crystal & case & theory & remark & isotropic C$\bar{1}$3 HFC of the atom with the most spin, q = -2 [MHz] \\
\hline
V_Si near the interface of SiO$_{2}$ on the 4H polytype of SiC, (1$\bar{1}$00) face & on the 4H-SiC side, 5.5 Å from interface 1, site with 4 C nearest neighbors & HSE & one site in one model; this method missed its lab check & 68.3 \\